HISS predicts that the (11-20) surface of In3GaTe4 [R-3m] (10.7 Å film) (remark: doubtful: it includes the strain energy of another functional's geometry) has a surface energy of 0.21 J m-2.